formula & case & method & remark & result \\
\hline
GaN (0001) face bearing H2O on one in four first-layer Ga atoms and OH on all the others, once it has adsorbed 3.8 HCl/nm² & 1.05 nm² cell & r2SCAN+rVV10 & a rebuilt layer, which a real surface needn't reach; from a provisional projection; the polar slab has an unscreened field; the starting surface has a lower form & initial-state average ICOHP of the back bonds to Ga left unbroken, for surface N that gains 1 added H neighbours -5.75 eV; final-state average ICOHP of the unbroken back bonds to Ga of surface N atoms having 1 added H neighbours -5.64 eV \\
rearranged bare (010)-oriented beta-Ga2O3 surface that has adsorbed 0.7 × 10¹⁴ HBr molecules/cm² & 1.37 nm² cell & r2SCAN+rVV10 & from a provisional projection & initial-state average ICOHP of the back bonds to Ga left unbroken, for surface O that gains 1 added H neighbours -6.90 eV; final-state average ICOHP of the unbroken back bonds to Ga of surface O atoms having 1 added H neighbours -4.92 eV \\
Cl/GaAs(110) with 17.7 Cl atoms nm⁻² adsorbed on the originally clean surface & 1.35 nm² cell & r2SCAN+rVV10 & a rebuilt layer, which a real surface needn't reach; from a provisional projection & mean As–Ga back-bond ICOHP on the unmodified surface (bonds that stay intact, surface As later lifted and bonded to 2 added Cl) -5.55 eV; ⟨ICOHP⟩ of intact As–Ga back bonds after modification (lifted surface As carrying 2 added Cl) -4.88 eV \\